| crystal | space group | system | functional | result |
|---|---|---|---|---|
| CeOCl | #129 | at a temperature of 300 K | r2SCAN+U | κ-weighted median phonon group velocity for transport along the most conductive direction 2.1 km/s; median heat-carrier lifetime in the most thermally conductive direction 4.9 ps |
| K2NaGaP2 | Ibam | at 300 K | r2SCAN+rVV10 | median phonon group velocity (heat-carrying modes, minimum-κ direction) 1.5 km/s; median lifetime of the phonons responsible for heat conduction along the hardest heat-flow direction 11 ps |
| VP4 | C2/c | at 600 K | DFT (r2SCAN) | median phonon group velocity (heat-carrying modes, minimum-κ direction) 3.1 km/s; median lifetime of the phonons responsible for heat conduction along the hardest heat-flow direction 8.6 ps |
| BiSrO₂Cl | #63 | at a temperature of 300 K | DFT (r2SCAN) | median phonon group velocity (heat-carrying modes, minimum-κ direction) 1.5 km/s; median lifetime of the phonons responsible for heat conduction along the hardest heat-flow direction 13 ps |
| Al₂Mg₂S₅ | #164 | at a temperature of 300 K | r2SCAN+rVV10 | median phonon group velocity (heat-carrying modes, minimum-κ direction) 1.7 km/s; median lifetime of the phonons responsible for heat conduction along the hardest heat-flow direction 53 ps |
| LaPS | Pnma | at 600 K | DFT (r2SCAN) | median phonon group velocity (heat-carrying modes, minimum-κ direction) 2.1 km/s; median lifetime of the phonons responsible for heat conduction along the hardest heat-flow direction 8.1 ps |
| CrSbSe₃ | #62 | at a temperature of 300 K | r2SCAN+rVV10 | median phonon group velocity (heat-carrying modes, minimum-κ direction) 1.3 km/s; median lifetime of the phonons responsible for heat conduction along the hardest heat-flow direction 24 ps |
| AuMgRbSe₂ | #67 | at a temperature of 300 K | r2SCAN+rVV10 | κ-weighted median phonon group velocity for transport along the most conductive direction 1.4 km/s; median heat-carrier lifetime in the most thermally conductive direction 1.1 ps |
| CrSmS₃ | #62 | at a temperature of 600 K | DFT (r2SCAN) | median phonon group velocity (heat-carrying modes, minimum-κ direction) 2.0 km/s; median lifetime of the phonons responsible for heat conduction along the hardest heat-flow direction 6.6 ps |
| GaInMnS₄ | #160 | at a temperature of 600 K | r2SCAN+rVV10 | median phonon group velocity (heat-carrying modes, minimum-κ direction) 1.5 km/s; median lifetime of the phonons responsible for heat conduction along the hardest heat-flow direction 25 ps |
| BaMg2V2O8 | R-3 | at 300 K | DFT (r2SCAN) | κ-weighted median phonon group velocity for transport along the most conductive direction 2.1 km/s; median heat-carrier lifetime in the most thermally conductive direction 2.5 ps |
| MgSrAsF | #129 | at a temperature of 300 K | DFT (r2SCAN) | κ-weighted median phonon group velocity for transport along the most conductive direction 1.7 km/s; median heat-carrier lifetime in the most thermally conductive direction 6.0 ps |
| Ca₂KRbSb₂ | #99 | at a temperature of 300 K | r2SCAN+rVV10 | κ-weighted median phonon group velocity for transport along the most conductive direction 1.4 km/s; median heat-carrier lifetime in the most thermally conductive direction 5.9 ps |
| ThSe₃ | #11 | at a temperature of 600 K | r2SCAN+rVV10 | median phonon group velocity (heat-carrying modes, minimum-κ direction) 0.97 km/s; median lifetime of the phonons responsible for heat conduction along the hardest heat-flow direction 24 ps |
| CoCu₂O₃ | #59 | at a temperature of 600 K | r2SCAN+U | κ-weighted median phonon group velocity for transport along the most conductive direction 2.6 km/s; median heat-carrier lifetime in the most thermally conductive direction 2.4 ps |
| CdI2-type MnI₂ | - | at a temperature of 300 K | r2SCAN+U+rVV10 | κ-weighted median phonon group velocity for transport along the most conductive direction 1.3 km/s; median heat-carrier lifetime in the most thermally conductive direction 5.9 ps |
| ZrCuKS₃ | #63 | at a temperature of 300 K | DFT (r2SCAN) | κ-weighted median phonon group velocity for transport along the most conductive direction 2.5 km/s; median heat-carrier lifetime in the most thermally conductive direction 5.3 ps |
| Na2PtO2 | Immm | at 600 K | DFT (r2SCAN) | κ-weighted median phonon group velocity for transport along the most conductive direction 3.6 km/s; median heat-carrier lifetime in the most thermally conductive direction 6.3 ps |
| SnGeTe3 | P-31m | at 600 K | r2SCAN+rVV10 | median phonon group velocity (heat-carrying modes, minimum-κ direction) 0.83 km/s; median lifetime of the phonons responsible for heat conduction along the hardest heat-flow direction 13 ps |
| gamma-PdCl₂ | - | at a temperature of 300 K | r2SCAN+rVV10 | median phonon group velocity (heat-carrying modes, minimum-κ direction) 1.0 km/s; median lifetime of the phonons responsible for heat conduction along the hardest heat-flow direction 15 ps |
| FeMnNiS₃ | #11 | at a temperature of 300 K | r2SCAN+rVV10 | κ-weighted median phonon group velocity for transport along the most conductive direction 2.5 km/s; median heat-carrier lifetime in the most thermally conductive direction 22 ps |
| ZnGeO3 | C2/c | at 300 K | DFT (r2SCAN) | κ-weighted median phonon group velocity for transport along the most conductive direction 2.8 km/s; median heat-carrier lifetime in the most thermally conductive direction 8.3 ps |
| V₄CaO₉ | #85 | at a temperature of 300 K | r2SCAN+U | median phonon group velocity (heat-carrying modes, minimum-κ direction) 2.0 km/s; median lifetime of the phonons responsible for heat conduction along the hardest heat-flow direction 11 ps |
| AgSbO₃ | #12 | at a temperature of 600 K | DFT (r2SCAN) | κ-weighted median phonon group velocity for transport along the most conductive direction 2.1 km/s; median heat-carrier lifetime in the most thermally conductive direction 1.3 ps |
| PtCuAg₂O₄ | #10 | at a temperature of 300 K | DFT (r2SCAN) | κ-weighted median phonon group velocity for transport along the most conductive direction 2.2 km/s; median heat-carrier lifetime in the most thermally conductive direction 2.6 ps |
| PdCa₂O₄ | #55 | at a temperature of 600 K | DFT (r2SCAN) | κ-weighted median phonon group velocity for transport along the most conductive direction 3.0 km/s; median heat-carrier lifetime in the most thermally conductive direction 2.5 ps |
| α-FeO₂H | - | at a temperature of 300 K | r2SCAN+U | median phonon group velocity (heat-carrying modes, minimum-κ direction) 2.8 km/s; median lifetime of the phonons responsible for heat conduction along the hardest heat-flow direction 14 ps |
| GaPdNiF₆ | #15 | at a temperature of 600 K | r2SCAN+U | median phonon group velocity (heat-carrying modes, minimum-κ direction) 1.1 km/s; median lifetime of the phonons responsible for heat conduction along the hardest heat-flow direction 4.3 ps |
| wurtz-stannite CdLi₂GeO₄ | - | at a temperature of 600 K | DFT (r2SCAN) | κ-weighted median phonon group velocity for transport along the most conductive direction 2.2 km/s; median heat-carrier lifetime in the most thermally conductive direction 5.8 ps |
| IrNa₃O₄ | #65 | at a temperature of 300 K | DFT (r2SCAN) | κ-weighted median phonon group velocity for transport along the most conductive direction 2.8 km/s; median heat-carrier lifetime in the most thermally conductive direction 6.0 ps |
| WSeS | #164 | at a temperature of 300 K | r2SCAN+rVV10 | κ-weighted median phonon group velocity for transport along the most conductive direction 2.4 km/s; median heat-carrier lifetime in the most thermally conductive direction 52 ps |
| CuMgSe₂O₆ | #12 | at a temperature of 600 K | DFT (r2SCAN) | κ-weighted median phonon group velocity for transport along the most conductive direction 2.5 km/s; median heat-carrier lifetime in the most thermally conductive direction 4.3 ps |